DFT results

Ge substituting for S in GaS [R-3m] (1 in 14) was studied in r²SCAN+rVV10, where its substitution energy equals 3.23 eV. Within PBEsol, a Zr-for-La substitution in LaNi2O4 [C2/c] (1 in every 4 substituted) (remark: doubtful: it relaxed to a cell whose proportions differ from the given one's by over 8%) is found to have a substitution energy of -0.78 eV. Within PBEsol, P substituting for N in Ag3NO3Se [R3c] (1 in 4) is found to have a substitution energy of -1.24 eV. Pd substituting for Mg in MgGeP2 [I-42d] (1 in 8) was studied in PBEsol, where its substitution energy equals 1.10 eV. Li substituting for Cu (next to 3 Cu and 3 Si) in Ca2Cu4SiGe [P-3m1] (1 in 16) was studied in HSE06, where its substitution energy equals 0.03 eV. A S-for-P substitution (site 1 of 2) in Al3P2Sb [P3m1] (1 in every 18 substituted) was studied in revTPSS (remark: doubtful: it includes the strain energy of another functional's geometry), where its substitution energy equals 0.18 eV. Within r2SCAN, W substituting for Mo in Ba2YMoO6 [Fm-3m] (1 in 4) (remark: doubtful) is found to have a substitution energy of -0.76 eV. A vanadium-for-Ti substitution (site 2 of 2) in HfO8SiTi2 [Cmm2] (1 in every 4 substituted) was studied in r2SCAN, where its substitution energy equals 2.21 eV.